ZrTe2 (R-3m)
functional: LDA
volume per atom: 29.1 Å3/atom

orthorhombic C4H16Cl6N2Pt (Immm), -2.4% uniaxial strain along [100]
functional: r2SCAN+D3(BJ)
remark: doubtful
average electron effective mass: 1.58 mₑ